Within RPBE ΔSCF on r2SCAN+rVV10 geometries, a Cl atom (bonded to W; one of 2 alike) of intact adsorbed WCl6 on adsorbate-free Rh(111) (surface coverage 1.01 nm⁻²) (remark: its lab check passed, but had no case like this; at best metastable, as a reacted form is lower; a charge-transfer final state, so the main line may lie higher) is found to have a BE(Cl 2p3/2) relative to the Fermi edge with single-line experimental calibration of 197.56 eV. Within LAK on r2SCAN geometries, an O atom (bonded to 4 In; 3.78 Å from the defect) at interstitial H (charge -1; as H on metal; nearest metals Zn at 1.7 Å, In at 1.9 Å, In at 3.1 Å, Zn at 3.2 Å and In at 3.2 Å) in In-Ga-Zn oxide (amorphous, 4:1:1 metal atomic ratio) (remark: such values missed their lab check; a learned potential made the glass; usually not the lowest form at this charge) is found to have a ¹⁷O C_Q of -3.06 MHz. Within PBEsol ΔSCF on r2SCAN+rVV10 geometries, a C atom (bonded to 2 H, O and C) of intact adsorbed EtOH on bare Si(111), with adatoms and rest atoms (2×2) (coverage 0.65 per nm²) (remark: not checked against measurements; the real surface's full reconstruction is left out; less sure, as electrons probably drifted into a level that the hole pulls down) is found to have a ΔE_B(C 1s) relative to gas-phase ethanol (C bonded to 2 H, O and C) of 0.02 eV. cation-codoped polar orthorhombic Hf0.5Zr0.5O2 containing Mg (3.12% of cation sites) and Ta (6.25% of cation sites) (mechanically free, single Zr15Hf14Ta2MgO64 SQS, monodomain, long axis as 1, polarization as 3, sign of P taken from the fluorite reference) was studied in DFT (PBEsol) (remark: not checked against measurements), where its 33 component of the piezoelectric stress tensor e equals -1.44 C/m², its 31 component of the piezoelectric stress tensor e equals -1.68 C/m², its 32 component of the piezoelectric stress tensor e equals -1.59 C/m², its 15 component of the piezoelectric stress tensor e equals -0.25 C/m² and its 24 component of the piezoelectric stress tensor e equals 0.74 C/m².